DFT results

Task: estimate the r²SCAN+D4 result for 2H-VSe$_2$.
Answer: shear modulus μ 23 GPa and modulus of elasticity in tension 57 GPa

Task: estimate the r²SCAN result for CdPa2O6 (space group P-31m) (no spin).
Answer: bulk modulus B$_0$ 104 GPa